DFT results

formula  space group  theory  remark  mixing enthalpy with respect to Pbcn PbO2 and Pbcn PbS2 [meV/atom]
Pb4S7O  P1  GAM  doubtful: it includes the strain energy of another functional's geometry  -2.629